Simulation summary

## HfPt2Zn (P4/mmm)
DFT (LDA) results
computed band gap: 0.0 eV

## HfSnSe4 (P-1)
HSE06+D3(BJ) results
computed band gap: 0.0 eV

## CaAgCu (P4/nmm), using the CaMgCu cell parameters
DFT-HSE06 results
computed band gap: 0.0 eV

## Hf2ZrN (Immm), on the lattice of Hf2TiN
rVV10 results
computed band gap: 0.0 eV

## W3Ru (Pm-3n)
WC results
computed band gap: 0.0 eV

## Cr3Ge (Pm-3n), (111) plane strained biaxially by -3%
DFT-PBEsol results
computed band gap: 0.0 eV
measured: unstrained Cr3Ge (A15, Pm-3n): band gap 0 eV (a metal, no gap)

## Sn3SeS5 (P3m1), +1.5% biaxial strain in the (0001) plane, other dimensions held
RS-DDH+SOC results
computed band gap: 1.6 eV

## YIr2Sn (I4/mmm)
DFT-HSE06 results
computed band gap: 0.0 eV

## Cd4HgSe5 (I-4)
r²SCAN0 results
computed band gap: 2.0 eV

## Li4HF3 (Pm-3m)
DFT (LDA) results
computed band gap: 6.7 eV

## Ag2HgPbSe2Te2 (Fmm2)
DFT-HSE06 results
computed band gap: 0.0 eV

## LaHfNi2Ge2 (P-3m1)
HSEsol+SOC results
computed band gap: 0.0 eV